Computed values

PBEsol ΔSCF on r2SCAN geometries gives a Hf atom (bonded to 1 H at 1.95 Å, 5 O at 2.01 to 2.50 Å and 1 N at 2.52 Å; bonded to the added H; 2.6 Å into the monoclinic HfO2(010) from the electrode's outer plane) at H on O's site (1.8 Å into the monoclinic HfO2(010) from the electrode's outer plane) in a stack of m-HfO2(010) with TiN(001) top and bottom electrodes (remark: atoms' shifts narrowly missed their lab check; one small model of the interface; the stack has a lower, rebuilt form; a final state screened by an electron from the metal, up to 1 eV under the poorly screened one; the oxide's binding energies are probably too high) a difference of the Hf 4f binding energy from that of gaseous HfF4 (the solid's counted from the Fermi level, and the gas's from the vacuum level) of -8.15 eV.